- InBi3Ag4S8 (R-3m), mobile electrons: r2SCAN+SOC (remark: The undoped crystal's own electrons and holes change the coefficient by 10 μV/K or more up to 10²⁰ per cm³ at 300 K, up to 10²⁰ at 600 K and up to 10²⁰ at 900 K, and the second set's often at heavier doping and lower temperature too. Those values, of which some even have their sign reversed, hang on the overlap, and on giving electrons and holes the same relaxation time. r2SCAN can close a real gap. HSE06 gives these bands a gap of 0.06 eV) highest power factor over relaxation time (300 K) 0.99 ×10¹⁰ W/(m K² s), highest power factor over relaxation time (600 K) 2.9 ×10¹⁰ W/(m K² s), highest power factor over relaxation time (900 K) 5.7 ×10¹⁰ W/(m K² s)
- Cu2CaF8 (I422), mobile electrons: r2SCAN+SOC highest power factor over relaxation time (300 K) 14 ×10¹⁰ W/(m K² s), highest power factor over relaxation time (600 K) 18 ×10¹⁰ W/(m K² s), highest power factor over relaxation time (900 K) 16 ×10¹⁰ W/(m K² s)